Calculated properties

- Cu2HgGeTe4 in P21/m: r2SCAN+rVV10 theoretical density 6.75 g/cc, energy above the lowest-energy combination of other phases 57 meV/atom, E_coh 2.95 eV atom⁻¹, DOS(E_F) 0.07 per eV per atom; vs measured: Cu2HgGeTe4 (tetragonal, I-42m): density 6.743 g/cm³ (calculated from X-ray cell)